DFT results

With HSE06, we obtain for the point defect Mn_B in BN (F-43m) (charge +2, spin 1, about Td symmetry, nucleus: B with 4 N at 1.56 to 1.58 Å, 4.44 Å from the atom with the most spin, mean of 12 alike) (remark: in a test radical the isotropic part was over 25% off the all-electron value) a smallest-magnitude principal value of the ¹¹B hyperfine tensor of -0.19 MHz, an intermediate-magnitude principal value of the ¹¹B hyperfine tensor of -0.27 MHz, a largest-magnitude principal value of the ¹¹B hyperfine tensor of 0.66 MHz and a core-polarization contribution to the ¹¹B isotropic hyperfine coupling constant of -0.01 MHz.
With HSE06, we obtain for the (B_Ga–H_i) defect complex in GaAs (gallium arsenide) (charge 0, spin 1/2, about C3v symmetry, nucleus: B with 1 H at 1.23 Å and 3 As at 2.12 Å, part of the defect, 3.25 Å from the atom with the most spin) (remark: in a test radical the isotropic part was over 25% off the all-electron value) a smallest-magnitude principal value of the ¹¹B hyperfine tensor of 87.1 MHz, an intermediate-magnitude principal value of the ¹¹B hyperfine tensor of 87.1 MHz, a largest-magnitude principal value of the ¹¹B hyperfine tensor of 122 MHz and a core-polarization contribution to the ¹¹B isotropic hyperfine coupling constant of -12.8 MHz.